ordered Hf0.5Zr0.5O2 in Cmmm, cadmium substitutional on hafnium (Cd_{Hf}) by hybrid DFT (HSE06) => nearest-neighbour distance dNN of Cd (neighbour: O), charge +2 2.11 Å, cadmium displacement from the lattice site in the +2 charge state 0.25 Å, nearest-neighbour distance dNN of Cd (neighbour: O), charge +1 2.09 Å, cadmium displacement from the lattice site in the +1 charge state 0.45 Å, nearest-neighbour distance dNN of Cd (neighbour: O), charge -2 2.20 Å, cadmium displacement from the lattice site in the -2 charge state 0.01 Å